- GaSe-type Ga₂SeTe homobilayer with Te-terminated inner faces and Se-terminated outer faces in AbbA BccB stacking, Ga pairs in the middle of each layer, bottom-up stacking notation, uppercase anions: HSE06 on r²SCAN+rVV10 geometries (remark: not checked against measurements) atom-averaged electrostatic potential of the upper layer minus that of the lower layer -28.8 mV
- double-layer MoSi₂N₄ with no interlayer rotation and AbBcBbA BcCaCcB stacking order, P = 1 GPa along the layer normal, ABC notation starting at the bottom, uppercase for anion sites: rev-vdW-DF2 with spin-orbit coupling (remark: not checked against measurements) atom-averaged electrostatic potential of the upper layer minus that of the lower layer 164.7 mV
- an antiparallel bilayer of CdBr2 in AbC AcB stacking, sites lettered from the bottom, anions in capitals: rev-vdW-DF2 with spin-orbit coupling (remark: not checked against measurements) atom-averaged electrostatic potential of the upper layer minus that of the lower layer 3.5 mV
- a parallel bilayer of boron phosphide in Ab Bc stacking, sites lettered from the bottom, anions in capitals: HSE06 on r²SCAN+rVV10 geometries (remark: not checked against measurements) atom-averaged electrostatic potential of the upper layer minus that of the lower layer 148.6 mV